Simulation summary

DD-r2SCAN predicts that the zinc–hydrogen complex (Zn_Ga–H_i) in IGZO [P2/m] (cation-ordered cell, M = 1 μB at charge +1, M = 0 μB at charge 0) (remark: such values missed their lab check) has a vertical emission energy for radiative electron capture at charge state +1 of 2.04 eV and a vertical optical ionization energy, hole to the valence band, initial charge state +1 of 2.04 eV. r2SCAN+rVV10 gives the etch step (*O)3Ge(OH) + HCl(g) → (*O)3GeCl + H2O(g) (HCl replacing OH; Ge in place of the reacting Si atom) on α-cristobalite SiO2(101) surface with 4.9 single silanols/nm² (cell area 1.63 nm²) a d(Ge–Cl) of the new bond in the product of 2.10 Å. r2SCAN+rVV10//rev-vdW-DF2 predicts that RuO(dmpd) adsorbed on Ru(10-11) (dmpd: 2,4-dimethylpentadienyl) (remark: the same calculation in rev-vdW-DF2 missed its lab check) has a ΔE_form (ref. Ru(s), CH4(g), H2O(g), H2(g)) of 4.79 eV. r2SCAN gives the fluorine–silicon complex (F_O–Si_Hf) in hafnium dioxide [Pca21] (most stable configuration of each charge state) (remark: not checked against measurements) a defect relaxation volume in charge state +1 at EF = E_VBM of 4.5 Å3, a relaxation volume (charge state +1, electron reservoir at the CBM) of 6.3 Å3, a dE_f/dε_∥ ((001) biaxial strain, tension positive, charge state +1, EF = E_VBM) of -88 meV/% and a slope of defect formation energy vs. tensile strain, uniaxial stress along [100], charge +1, Fermi level at the valence band edge of -73 meV/%.